Simulation summary

| Formula | Symmetry | System | Functional | QTAIM charge of the Ca atom with the defect in the 0 charge state [e] |
|---|---|---|---|---|
| Zn₃MgSe₄ | P-43m | calcium on the magnesium site (Ca_{Mg}), an ordered alloy | r²SCAN | 1.49 |